{"compound": "trigonal O9Sc4V2", "space_group": "P-3c1", "system": "(01-12) surface plane", "method": "r2SCAN", "ionization energy [eV]": 3.5}
{"compound": "orthorhombic BaTe3Zr", "space_group": "Pnma", "system": "(101) surface plane", "method": "r2SCAN", "ionization energy [eV]": 4.8}
{"compound": "InSiTe3", "space_group": "R-3", "system": "(0001) surface", "method": "r2SCAN+rVV10", "ionization energy [eV]": 5.5}
{"compound": "ScAlN2", "space_group": "P63mc", "system": "(11-20) surface", "method": "r2SCAN+rVV10", "ionization energy [eV]": 5.1}
{"compound": "CuV2O6", "space_group": "P-1", "system": "(101) surface", "method": "r2SCAN+U", "ionization energy [eV]": 7.8}
{"compound": "triclinic ReSeTe", "space_group": "P-1", "system": "(001) surface plane", "method": "r2SCAN", "ionization energy [eV]": 5.0}
{"compound": "Gd2HgO4", "space_group": "P-3m1", "system": "(01-11) surface", "method": "r2SCAN", "ionization energy [eV]": 5.7}
{"compound": "orthorhombic As4Se3 (tetraarsenic triselenide)", "space_group": "Pnma", "system": "(011) surface plane", "method": "r2SCAN+rVV10", "ionization energy [eV]": 5.6}
{"compound": "triclinic Ge4O10Zr", "space_group": "P-1", "system": "(-112) surface plane", "method": "r2SCAN", "ionization energy [eV]": 7.4}
{"compound": "cubic AsIrTe", "space_group": "P213", "system": "(100) surface plane", "method": "r2SCAN+rVV10", "ionization energy [eV]": 5.1}
{"compound": "orthorhombic Ag3PS4 (silver thiophosphate)", "space_group": "Pmn21", "system": "(010) surface plane", "method": "r2SCAN+rVV10", "ionization energy [eV]": 5.6}
{"compound": "tetragonal CdS4SnTl2", "space_group": "I-42m", "system": "(110) surface plane", "method": "r2SCAN+rVV10", "ionization energy [eV]": 4.8}
{"compound": "monoclinic MnO8Sn2Sr2", "space_group": "C2/m", "system": "(100) surface plane", "method": "r2SCAN+rVV10", "ionization energy [eV]": 3.3}
{"compound": "Ba2HfO4", "space_group": "I4/mmm", "system": "(001) surface", "method": "r2SCAN+rVV10", "ionization energy [eV]": 3.9}
{"compound": "monoclinic GaK3S3", "space_group": "P21/c", "system": "(100) surface plane", "method": "r2SCAN", "ionization energy [eV]": 4.1}
{"compound": "monoclinic Ca2NbNdO6", "space_group": "P21/c", "system": "(100) surface plane", "method": "r2SCAN", "remark": "4f levels left out", "ionization energy [eV]": 5.8}
{"compound": "orthorhombic NbRb3Se2Te2", "space_group": "Pnma", "system": "(010) surface plane", "method": "r2SCAN+rVV10", "ionization energy [eV]": 4.2}
{"compound": "orthorhombic MgSnN2 (magnesium tin nitride)", "space_group": "Pna21", "system": "(120) surface plane", "method": "r2SCAN+rVV10", "ionization energy [eV]": 4.7}
{"compound": "orthorhombic AgGaMg2S4", "space_group": "Pmn21", "system": "(110) surface plane", "method": "r2SCAN+rVV10", "ionization energy [eV]": 6.1}
{"compound": "pyroxene-type BiGaO3", "system": "(010) surface plane", "method": "r2SCAN", "ionization energy [eV]": 4.9}
{"compound": "monoclinic As2Ge3P", "space_group": "C2/m", "system": "(20-1) surface plane", "method": "r2SCAN", "ionization energy [eV]": 5.3}
{"compound": "cubic S32SnY16Zn7", "space_group": "P-43m", "system": "(100) surface plane", "method": "r2SCAN", "ionization energy [eV]": 5.6}
{"compound": "cubic Ca2Sn", "space_group": "Fm-3m", "system": "(111) surface", "method": "r2SCAN+rVV10", "ionization energy [eV]": 3.1}
{"compound": "monoclinic Cr2O7Si2", "space_group": "C2/m", "system": "(110) surface plane", "method": "r2SCAN", "ionization energy [eV]": 6.2}
{"compound": "LiCa2FeN2", "space_group": "P42/mnm", "system": "(101) surface", "method": "r2SCAN", "ionization energy [eV]": 2.6}
{"compound": "moganite (silica)", "system": "(20-1) surface plane", "method": "r2SCAN+rVV10", "ionization energy [eV]": 8.4, "measured": "SiO2 (amorphous): ionisation energy = 9.4 eV"}
{"compound": "Ga4GeSb2Se", "space_group": "I-42m", "system": "(102) surface", "method": "r2SCAN+rVV10", "ionization energy [eV]": 4.9}
{"compound": "monoclinic As2CuO6", "space_group": "C2/m", "system": "(001) surface plane", "method": "r2SCAN+U+rVV10", "ionization energy [eV]": 7.8}
{"compound": "orthorhombic Bi2S2Se", "space_group": "Pnma", "system": "(100) surface plane", "method": "r2SCAN+rVV10", "ionization energy [eV]": 5.6}
{"compound": "orthorhombic AgK2NbS4", "space_group": "Fddd", "system": "(001) surface plane", "method": "r2SCAN", "ionization energy [eV]": 5.1}
{"compound": "cubic calcium zirconate", "space_group": "Pm-3m", "system": "(100) surface plane", "method": "r2SCAN", "ionization energy [eV]": 5.2}
{"compound": "tetragonal Al2Se4Te", "space_group": "I4/m", "system": "(100) surface plane", "method": "r2SCAN+rVV10", "ionization energy [eV]": 6.1}